GGA-PBEsol predicts that Al-site Si at the [001] symmetric tilt Σ5 (210) boundary in the L1₂ intermetallic Al3Sc (1 solute atom per 1.12 nm²) (remark: not checked against measurements) has a segregation energy at the most stable site, relative to a substitutional site in bulk Al3Sc (negative = favorable segregation) of -0.46 eV.